reaction of adsorbed Al(CH3)2Cl with adsorbed CuI to form adsorbed Al(CH3)2ClI and an adsorbed copper atom on Al/Cu-terminated η2-CuAl(001), with cell axes ordered b < c < a
functional: RPBE//rev-vdW-DF2
remark: no saddle was found on the path; further bonds break past the saddle
peak energy of the proposed reaction pathway with respect to the separately adsorbed reactants: 1.04 eV

reaction MoI* + H* → Mo* + HI* on Mo/Si-terminated tetragonal MoSi2(110)
functional: r²SCAN+rVV10//rev-vdW-DF2
remark: the same calculation in rev-vdW-DF2 missed its lab check; no saddle, and the path may rise further; the top lies below the separated reactants or products
peak energy of the proposed reaction pathway with respect to the separately adsorbed reactants: 1.88 eV

reaction HI* + O* → OH* + I* on Al-terminated D023-ZrAl3(110)
functional: optB88-vdW//rev-vdW-DF2
remark: the same calculation in rev-vdW-DF2 missed its lab check; no saddle was found on the path
peak energy of the proposed reaction pathway with respect to the separately adsorbed reactants: 0.09 eV